Calculated properties

When an O atom (bonded to 1 Si at 1.67 Å and 2 In at 2.09 to 2.19 Å; 2.9 Å from the defect's centre; 1.2 Å into the amorphous InGaZnO4 from the interface) at an O vacancy with added F (charge +1; 1.3 Å into the amorphous InGaZnO4 from the interface) in a stack of a-SiO2 on a-InGaZnO4 is calculated with HSE06 ΔSCF (remark: atoms' shifts narrowly missed their lab check; one small model of the interface; includes a wider rearrangement of the stack), the O 1s core-level shift relative to the same atom in the defect-free structure is 0.92 eV. We ran HSE06 ΔSCF on r2SCAN geometries on an O atom (neighbours In at 2.09 Å (which has 5 O), In at 2.13 Å (6 O), In at 2.27 Å (6 O), Zn at 2.30 Å (5 O)) in indium zinc oxide (amorphous, 1 In per 2 Zn) (pristine structure from quench run 2) (remark: not checked against measurements; a learned potential made the glass) and found that its O 1s core-level binding energy shift relative to the O average in the defect-free film is 0.00 eV. We ran PBEsol ΔSCF on r2SCAN+rVV10 geometries on an O atom (in a molecule with no bond to the surface; bonded to H and O; accepting an H bond from O, donating an H bond to O) of intact adsorbed H2O2 on OH-terminated α-cristobalite SiO2(101) bearing 4.9 single Si–OH groups per square nanometer (adsorbate coverage of 0.61 per nm²) (remark: not checked against measurements; less sure, as electrons probably drifted into a level that the hole pulls down) and found that its O 1s XPS chemical shift vs. O bonded to both H and O in the free H2O2 molecule is -0.62 eV. When the complex formed by a zirconium-on-hafnium substitution and hydrogen at an interstitial site in baddeleyite-type hafnium oxide (charge +1, atom: O with 1 H at 0.98 Å, 2 Hf at 2.18 to 2.19 Å and 1 Zr at 2.30 Å, 1.0 Å from the defect) is calculated with HSE06 ΔSCF on r2SCAN geometries (remark: such values missed their lab check), the O 1s XPS chemical shift vs. the equivalent site in the defect-free crystal is 2.55 eV and the O 1s binding energy minus its site-averaged value in the defect-free lattice is 2.29 eV.